{"formula": "Co1 In1 Sc2", "sg": "P4/mmm, no. 123", "xc": "DFT (r2SCAN)", "unscreened free-carrier plasma energy ħω_p [eV]": 4.03, "minimum unscreened plasma energy over polarizations [eV]": 3.08, "lowest plasmon excitation energy [eV]": 13.12, "solar absorptivity of the opaque material [%]": 50, "visible transmittance T_vis at a film thickness of 10 nm [%]": 27, "hyperbolic spectral bandwidth Δ(ħω) [eV]": 0.00}
{"formula": "SrAgZn", "sg": "Pnma", "xc": "DFT (r2SCAN)", "unscreened free-carrier plasma energy ħω_p [eV]": 4.51, "minimum unscreened plasma energy over polarizations [eV]": 3.51, "lowest plasmon excitation energy [eV]": 8.55, "plasmonic quality factor −ε1/ε2 at 633 nm": 0.60, "solar absorptivity of the opaque material [%]": 31, "visible transmittance T_vis at a film thickness of 10 nm [%]": 29}
{"formula": "Al6 Ir5", "sg": "Immm, no. 71", "xc": "DFT (r2SCAN)", "unscreened free-carrier plasma energy ħω_p [eV]": 4.41, "minimum unscreened plasma energy over polarizations [eV]": 3.13, "solar absorptivity of the opaque material [%]": 46, "visible transmittance T_vis at a film thickness of 10 nm [%]": 23, "mean imaginary dielectric constant ε₂ due to interband transitions at wavelengths of 800 to 2500 nm": 27}
{"formula": "Au1 Ni1 Pd1 Pt1", "sg": "P4mm, no. 99", "xc": "DFT (r2SCAN)", "unscreened free-carrier plasma energy ħω_p [eV]": 6.22, "minimum unscreened plasma energy over polarizations [eV]": 5.66, "plasmonic quality factor −ε1/ε2 at 633 nm": 0.71, "solar absorptivity of the opaque material [%]": 29, "visible transmittance T_vis at a film thickness of 10 nm [%]": 23, "hyperbolic spectral bandwidth Δ(ħω) [eV]": 0.00}
{"formula": "BaScMg2", "sg": "P4/mmm", "xc": "DFT (r2SCAN)", "unscreened free-carrier plasma energy ħω_p [eV]": 3.44, "minimum unscreened plasma energy over polarizations [eV]": 2.88, "lowest plasmon excitation energy [eV]": 9.48, "plasmonic quality factor −ε1/ε2 at 633 nm": 0.36, "solar absorptivity of the opaque material [%]": 41, "visible transmittance T_vis at a film thickness of 10 nm [%]": 36}
{"formula": "Ir2 Mo4 Rh3", "sg": "C2/m, no. 12", "xc": "DFT (r2SCAN)", "unscreened free-carrier plasma energy ħω_p [eV]": 4.95, "minimum unscreened plasma energy over polarizations [eV]": 4.02, "plasmonic quality factor −ε1/ε2 at 633 nm": 0.17, "solar absorptivity of the opaque material [%]": 29, "visible transmittance T_vis at a film thickness of 10 nm [%]": 9, "hyperbolic spectral bandwidth Δ(ħω) [eV]": 0.00}
{"formula": "Au1 Nb2 Rh1", "sg": "P4/mmm, no. 123", "xc": "DFT (r2SCAN)", "unscreened free-carrier plasma energy ħω_p [eV]": 6.00, "minimum unscreened plasma energy over polarizations [eV]": 4.97, "lowest plasmon excitation energy [eV]": 12.46, "plasmonic quality factor −ε1/ε2 at 633 nm": 0.28, "solar absorptivity of the opaque material [%]": 34, "visible transmittance T_vis at a film thickness of 10 nm [%]": 18}
{"formula": "Ag1 Al3 Ni2", "sg": "P4/mmm, no. 123", "xc": "DFT (r2SCAN)", "unscreened free-carrier plasma energy ħω_p [eV]": 6.98, "lowest plasmon excitation energy [eV]": 17.09, "solar absorptivity of the opaque material [%]": 38, "visible transmittance T_vis at a film thickness of 10 nm [%]": 28, "hyperbolic spectral bandwidth Δ(ħω) [eV]": 0.00, "mean imaginary dielectric constant ε₂ due to interband transitions at wavelengths of 800 to 2500 nm": 7.0}
{"formula": "Sr2Cu4Zn3Ga", "sg": "P-4m2", "xc": "DFT (r2SCAN)", "unscreened free-carrier plasma energy ħω_p [eV]": 4.92, "minimum unscreened plasma energy over polarizations [eV]": 3.93, "lowest plasmon excitation energy [eV]": 11.22, "plasmonic quality factor −ε1/ε2 at 633 nm": 1.3, "solar absorptivity of the opaque material [%]": 25, "visible transmittance T_vis at a film thickness of 10 nm [%]": 31}
{"formula": "Ag1 Al4 Sc5", "sg": "P4/mmm, no. 123", "xc": "DFT (r2SCAN)", "unscreened free-carrier plasma energy ħω_p [eV]": 2.96, "minimum unscreened plasma energy over polarizations [eV]": 1.85, "lowest plasmon excitation energy [eV]": 13.84, "plasmonic quality factor −ε1/ε2 at 633 nm": 0.06, "solar absorptivity of the opaque material [%]": 43, "visible transmittance T_vis at a film thickness of 10 nm [%]": 21}
{"formula": "B6 Cr2 Sc1", "sg": "P6/mmm, no. 191", "xc": "DFT (r2SCAN)", "unscreened free-carrier plasma energy ħω_p [eV]": 3.05, "minimum unscreened plasma energy over polarizations [eV]": 2.90, "lowest plasmon excitation energy [eV]": 22.65, "solar absorptivity of the opaque material [%]": 47, "visible transmittance T_vis at a film thickness of 10 nm [%]": 23, "hyperbolic spectral bandwidth Δ(ħω) [eV]": 0.00}
{"formula": "Pt6Zn5Al", "sg": "Immm", "xc": "DFT (r2SCAN)", "unscreened free-carrier plasma energy ħω_p [eV]": 7.10, "minimum unscreened plasma energy over polarizations [eV]": 5.95, "lowest plasmon excitation energy [eV]": 16.46, "plasmonic quality factor −ε1/ε2 at 633 nm": 0.42, "solar absorptivity of the opaque material [%]": 35, "visible transmittance T_vis at a film thickness of 10 nm [%]": 33}